DFT results

According to r²SCAN, orthorhombic potassium silver oxide K₃AgO₂ (Ibam, orthorhombic) has a nearest-neighbour Ag–O distance of 2.09 Å and a nearest-neighbour K–O distance of 2.63 Å.
According to r2SCAN+U, monoclinic sodium nickel indium oxide Na₂NiInO₄ (P2/m, monoclinic) has a mean atomic volume of 11.2 A^3/atom.
According to r²SCAN, orthorhombic europium ruthenium boride EuRuB₄ (Pbam, orthorhombic) has a μ0M of 1.16 T and a P(EF) of 62 %.
According to r2SCAN+U, CaVF6 (C2/m) has a magnetic Curie temperature of 0.78 K, a magnetic transition temperature from mean-field theory (MFT) of 1.0 K, a Curie–Weiss temperature of 1.0 K, a magnon band width of 0.90 meV, a spin wave stiffness D of 2.6 meV Å² and a micromagnetic exchange stiffness of 0.01 pJ/m.